crystal & case & theory & remark & result \\
\hline
HfF$_4$(100) surface & ligand transfer F* + AlCl(CH3)2 → Cl* + AlF(CH3)2, which hands Cl to a top Hf atom (originally bonded to 6 F; already with 1 Cl in place of as many F), 1.52 nm² cell & r2SCAN+rVV10 & - & zero-point correction to the adsorption energy before reaction 0.06 eV; zero-point correction to the reaction energy (from the separated reactants to the separated products) 0.00 eV \\
pristine GaAs(110) & etch step *GaF + HF(g) → *GaF-F + H (on 1 As) (HF splitting its H-F bond; once the site has reacted with 1 HF), 1.35 nm² cell & r2SCAN+rVV10 & - & zero-point correction to the adsorption energy before reaction 0.02 eV \\
hydroxylated MgO(111) slab bearing 13.1 bridging OH per nm² & etch step *Mg + *OH + HF(g) → *Mg-F + H2O(g) (HF turning OH into H2O), 0.91 nm² cell & r2SCAN+rVV10 & - & zero-point correction to the adsorption energy before reaction 0.06 eV; zero-point correction to the reaction energy (from the separated reactants to the separated products) 0.02 eV \\
(0001)-oriented beta-Si$_3$N$_4$ with surface concentrations of 6.0 NH$_2$/nm2 and 6.0 NH/nm2 & reaction Ta-N-H* + Ti(NMe2)4 → Ta-N-Ti(NMe2)3* + HNMe2 (next cycle's ligand exchange; following N-H* + TaCl5 → N-TaCl4* + HCl and then N-TaCl4* + NH3 → N-TaCl3(NH2)* + HCl and then N-TaCl3(NH2)* + NH3 → N-TaCl2(NH2)2* + HCl and then N-TaCl2(NH2)2* + NH3 → N-TaCl(NH2)3* + HCl and then N-TaCl(NH2)3* + NH3 → N-Ta(NH2)4* + HCl; the grafted Ta is bonded to one NH of the surface), 1.50 nm² cell & r2SCAN+rVV10 & - & zero-point correction to the adsorption energy before reaction 0.00 eV \\
Pt(111) clean surface & reaction Ru(dmbd)(CO)3 → Ru(dmbd)(CO)2* + CO* (dissociative adsorption; dmbd = 2,3-dimethylbutadiene), 1.07 nm² cell & r2SCAN+rVV10 & a bond of the adsorbed molecule has already changed; its electronic state is in doubt & zero-point correction to the adsorption energy before reaction -0.02 eV \\
non-crystalline AlF$_3$ & ligand transfer F* + Zn(C2H5)2 → C2H5* + ZnF(C2H5), which hands C2H5 to a top Al atom (originally bonded to 5 F), 1.39 nm² cell & r2SCAN+rVV10 & one site of one small amorphous model & zero-point correction to the adsorption energy before reaction 0.02 eV; zero-point correction to the reaction energy (from the separated reactants to the separated products) 0.00 eV \\
Ti(0001) clean surface & reaction H2 → H* + H* (dissociative adsorption), 1.19 nm² cell & r2SCAN+rVV10 & may bind too weakly, as it quenches the slab's magnetism in r2SCAN+rVV10; r2SCAN+rVV10's magnetism here may be an artefact & zero-point correction to the adsorption energy before reaction 0.07 eV \\
SiO$_2$(101) surface in the α-cristobalite phase with a silanol number of 4.9 OH/nm² (single silanols) & etch step (*O)3Zr(OH) + HCl(g) → (*O)3ZrCl + H2O(g) (HCl replacing OH; Zr in place of the reacting Si atom), 1.63 nm² cell & r2SCAN+rVV10 & - & zero-point correction to the adsorption energy before reaction 0.04 eV \\
hydroxylated monoclinic HfO$_2$($\bar{1}$11) with 2.3 terminal and 2.3 bridging OH/nm² & reaction O-GaEt2* + H2O → O-GaEt(OH)* + C2H6 (co-reactant's ligand exchange; following O-H* + GaEt3 → O-GaEt2* + C2H6; the grafted Ga is bonded to one O and one OH of the surface), 1.31 nm² cell & r2SCAN+rVV10 & - & zero-point correction to the adsorption energy before reaction 0.12 eV; zero-point correction to the reaction energy (from the separated reactants to the separated products) 0.09 eV \\
otherwise bare InSb(110) & reaction PH3(g) + Cl* → PH2* + HCl(g) (exchange with a surface group; the molecule's H atom bonds to the surface group's Cl atom, and the rest of the molecule stays on the surface) at a surface In atom, a neighbouring Sb bears H, 1.80 nm² cell & r2SCAN+rVV10 & - & zero-point correction to the adsorption energy before reaction 0.07 eV; zero-point correction to the reaction energy (from the separated reactants to the separated products) -0.03 eV \\
clean (111) face of Y$_2$O$_3$ in the bixbyite structure & etch step SOCl2(g) → Cl (on 3 Y) + SOCl (on 1 O and 1 Y) (SOCl2 breaking its S-Cl bond), 1.94 nm² cell & r2SCAN+rVV10 & - & zero-point correction to the adsorption energy before reaction 0.02 eV; zero-point correction to the reaction energy (from the separated reactants to the product) 0.04 eV \\
clean NiO(100) surface & ligand transfer O* + CCl4 → O-CCl3* + Cl*, which hands Cl to a top Ni atom (originally bonded to 5 O), 1.38 nm² cell & r2SCAN+rVV10 & - & zero-point correction to the adsorption energy before reaction 0.02 eV \\